First-principles data

crystal & symmetry & system & functional & a-axis length [Å] & lattice parameter b [Å] & unit-cell edge length c [Å] & ρ$_{calc}$ [g/cm3] & mean nearest-neighbour distance [Å] & shortest Al–X distance (X in the first shell) [Å] \\
\hline
ordered In$_{0.5}$GaAl$_{0.5}$O$_{3}$ & Cm, #8 & -1% biaxial strain in the (010) plane & DFT (PBE) & 12.61 & 3.158 & 5.902 & 5.464 & 1.867 & 1.763 \\